Simulation summary

With rVV10, we obtain for WV3S4Te4 in P3m1 a mean density of states in a window of roughly ±0.4 eV centred on E_F of 0.547 states/eV per atom, a degree of spin polarisation around E_F of -24.86 % and a maximum local spin moment of 0.809 μB.